[DFT (LDA)] rhombohedral InAlPAs in R3m, (0001) plane strained biaxially by -1.5%, remaining dimensions unchanged: lowest zone-centre optic mode frequency (negative when imaginary) = 64.40 cm^-1
[DFT (LDA)] GaAl2AsSb2 in P3m1: lowest zone-centre optic mode frequency (negative when imaginary) = 43.68 cm^-1
[MACE-MPA-0 (machine-learned potential)] Mg2HgS3 in P3m1: lowest zone-centre optic mode frequency (negative when imaginary) = 22.94 cm^-1
[EAM (force field)] orthorhombic TiCoPtCu in Pmmm (remark: doubtful: it relaxed to a cell whose proportions differ from the given one's by over 8%): lowest zone-centre optic mode frequency (negative when imaginary) = 136.4 cm^-1
[PET-OMat-S (machine-learned potential)] hexagonal Zn3InPAs2 in P-6m2: lowest zone-centre optic mode frequency (negative when imaginary) = -27.61 cm^-1
[DFT (r2SCAN)] spinel Y2CdS4, +1% biaxial strain parallel to (001): lowest zone-centre optic mode frequency (negative when imaginary) = 59.76 cm^-1, mean high-frequency relative permittivity = 5.513, static refractive index n(0) averaged over directions = 2.348
[PET-OMat-S (machine-learned potential)] Pt3Te2, sheet, +2% biaxial strain in its plane: lowest zone-centre optic mode frequency (negative when imaginary) = -43.46 cm^-1
[MACE-MPA-0 (machine-learned potential)] trigonal Fe3Co2Pt in P-3m1: lowest zone-centre optic mode frequency (negative when imaginary) = 118.6 cm^-1
[EAM (force field)] tetragonal Ti2Ag in I4/mmm: lowest zone-centre optic mode frequency (negative when imaginary) = 111.7 cm^-1
[DFT-PBE] InP, -3% biaxial strain parallel to (001): lowest zone-centre optic mode frequency (negative when imaginary) = 291.5 cm^-1
[PET-OMat-S (machine-learned potential)] tetragonal LaInN2 in P4/mmm: lowest zone-centre optic mode frequency (negative when imaginary) = -207.3 cm^-1
[GFN1-xTB (tight binding)] monoclinic Ga4Al2P3As3 in Cm: lowest zone-centre optic mode frequency (negative when imaginary) = 56.53 cm^-1
[PBE+SOC] RbLiH2 in P4/mmm: lowest zone-centre optic mode frequency (negative when imaginary) = -539.0 cm^-1
[SevenNet-l3i5 (machine-learned potential)] LuCo4P2 in P42/mnm: lowest zone-centre optic mode frequency (negative when imaginary) = 88.95 cm^-1
[DFT-PBE] CuPt-ordered InGaP2: lowest zone-centre optic mode frequency (negative when imaginary) = 64.09 cm^-1
[vdW-DF-cx] CoAuSn8 in C222: lowest zone-centre optic mode frequency (negative when imaginary) = 47.98 cm^-1
[PET-OMAD-S (machine-learned potential)] monoclinic Ti3Mo4 in C2/m: lowest zone-centre optic mode frequency (negative when imaginary) = 122.5 cm^-1
[PBE+D3(BJ)] tetragonal K2SrH2I2 in P4/mmm, at 4 GPa: lowest zone-centre optic mode frequency (negative when imaginary) = -219.7 cm^-1
[PBE+D3] cubic Li2O in Fm-3m, +3.6% biaxial strain parallel to (110): lowest zone-centre optic mode frequency (negative when imaginary) = 368.0 cm^-1
[SevenNet-l3i5 (machine-learned potential)] tetragonal HfVO4 in I-4m2: lowest zone-centre optic mode frequency (negative when imaginary) = -198.8 cm^-1
[MACE-MPA-0 (machine-learned potential)] tetragonal Ir4NiSi10 in I4/m: lowest zone-centre optic mode frequency (negative when imaginary) = 83.01 cm^-1
[vdW-DF-cx] rhombohedral ScAlN2 in R-3m, -1% biaxial strain parallel to (11-20): lowest zone-centre optic mode frequency (negative when imaginary) = 231.5 cm^-1
[DFT-PBEsol] tetragonal Hf2WSiO8 in I-4m2: lowest zone-centre optic mode frequency (negative when imaginary) = -75.56 cm^-1
[PW91] hcp Pd in P63/mmc: lowest zone-centre optic mode frequency (negative when imaginary) = 63.29 cm^-1